DFT results

amorphous InGaZnO4, O atom (bonded to 1 Ga and 2 Zn; to 1 In, 1 Ga and 2 Zn without the defect; 3.81 Å from the defect) at interstitial H (charge -1; as a hydroxyl; nearest metals Ga at 2.3 Å, In at 2.8 Å, In at 2.9 Å, In at 3.2 Å and In at 3.3 Å) by LAK on r2SCAN geometries (remark: such values missed their lab check; a learned potential made the glass; it may ionize in a larger cell; metals trap two of the electrons, and in HSE06 such forms are almost never as stable as charge +1; the sign means little, as η is near 1) => ¹⁷O NMR quadrupolar coupling parameter C_Q 2.91 MHz